DFT results

hexagonal CaP(10-10) deposited on orthorhombic CaZrO3(001) by r²SCAN+rVV10 with HSE06 band edges → hole barrier from the film into the substrate 3.87 eV, electron barrier from the substrate into the film -0.740 eV
Pnma Ca2Si(011) on Pn-3m Cu2O(110) by r²SCAN+rVV10 with HSE06 band edges → hole barrier from the film into the substrate 1.43 eV, electron barrier from the substrate into the film 0.156 eV
hexagonal InGaO3(11-20) deposited on pyrite-type RuSe2(100) by r²SCAN+rVV10 with HSE06 band edges → hole barrier from the film into the substrate -1.27 eV, electron barrier from the substrate into the film 0.804 eV
cubic Ge(100) deposited on β-In2S3(001) by r²SCAN+rVV10 with HSE06 band edges → hole barrier from the film into the substrate 2.09 eV, electron barrier from the substrate into the film 0.825 eV
cubic La2O3(110) deposited on cubic SrZrO3(110) by r²SCAN+rVV10 with HSE06 band edges → hole barrier from the film into the substrate 0.355 eV, electron barrier from the substrate into the film 0.416 eV
cubic CaO(100) deposited on tetragonal AuI(001) by r²SCAN+rVV10 with HSE06 band edges → hole barrier from the film into the substrate -0.392 eV, electron barrier from the substrate into the film 2.82 eV
cubic RbH(110) deposited on orthorhombic CaTiO3(100) by r²SCAN+rVV10 with HSE06 band edges → hole barrier from the film into the substrate 0.957 eV, electron barrier from the substrate into the film 0.933 eV
P63mc GaN(11-20) on P4/nmm SnO(001) by r²SCAN+rVV10 with HSE06 band edges → hole barrier from the film into the substrate -1.08 eV, electron barrier from the substrate into the film 1.88 eV
I4/mmm Ca4Sb2O(001) on R-3c AlF3(10-14) by r²SCAN+rVV10 with HSE06 band edges → hole barrier from the film into the substrate 7.22 eV, electron barrier from the substrate into the film -2.16 eV
rock-salt KF(100) deposited on cubic LaN(100), lattice match 2 by r²SCAN+rVV10 with HSE06 band edges → hole barrier from the film into the substrate -5.13 eV, electron barrier from the substrate into the film 2.63 eV
antifluorite Na2O(110) deposited on tetragonal BaTiO3(110), lattice match 4 by r²SCAN+rVV10 with HSE06 band edges → hole barrier from the film into the substrate 1.09 eV, electron barrier from the substrate into the film 1.40 eV
perovskite GdGaO3(001) deposited on cubic CsHgF3(110) by r²SCAN+rVV10 with HSE06 band edges (remark: 4f levels left out) → hole barrier from the film into the substrate 0.812 eV, electron barrier from the substrate into the film 4.30 eV